Calculated properties

ZnCd<sub>3</sub>Se<sub>4</sub> (P3m1) by DFT (PBE) -> atomic volume 27.9 Å^3/atom
WSeTe, sheet, +1.5% biaxial strain in its plane by r2SCAN meta-GGA -> lowest ω<sub>opt</sub>(Γ) (< 0 if imaginary) 139.8 1/cm
Na3Fe3PdO8 (R-3m) by PET-OMat-S (machine-learned potential) (remark: not the ground state) -> lowest ω<sub>opt</sub>(Γ) (< 0 if imaginary) 114.5 1/cm
B1 LuN, +0.8% isotropic strain within the (001) plane by r2SCAN meta-GGA (remark: doubtful: the gap is so narrow that the bands may be crossed or inverted) -> calculated E<sub>g</sub> 0.12 eV [lab value: unstrained LuN (rock-salt, Fm-3m): band gap 1.6 eV]
Zn2Al5 (C2/m), +3% biaxial strain in the (001) plane by r2SCAN meta-GGA (remark: doubtful) -> energy difference ΔE with respect to the unstrained lattice 13.47 meV/atom
Fe<sub>2</sub>CaPAs (I4mm), -2% uniaxial deformation along [100] by MACE-MPA-0 (machine-learned potential) -> energy difference ΔE with respect to the unstrained lattice 3.351 meV/atom, applied uniaxial stress (σ > 0 for tension) -3.411 GPa
ZrHf<sub>4</sub>C<sub>2</sub>N<sub>3</sub> (Imm2), (001) plane strained biaxially by +3%, remaining dimensions unchanged by DFT (PBE) -> calculated E<sub>g</sub> 0.00 eV
Rb<sub>5</sub>PI<sub>2</sub> (P4/mmm), pressure: 2 GPa by PBE+D3(BJ) -> relative volume change -17.96 %
Zn<sub>2</sub>HgCd<sub>3</sub>Te<sub>6</sub> (P3m1) by Stillinger-Weber (force field) -> atomic volume 31.9 Å^3/atom
Ga2AlSbAs2 (Imm2) by PBE0@PBE -> calculated E<sub>g</sub> 1.37 eV
AlNiFeAg (F-43m), with the lattice vectors of RuFeNiAl by DFT (PBEsol) -> net magnetic moment μ 0.75 Bohr magnetons per atom
CdNa<sub>2</sub>Se<sub>2</sub>O<sub>6</sub> (R-3m) by MACE-MPA-0 (machine-learned potential) -> ΔE<sub>f</sub> -1.33 eV per atom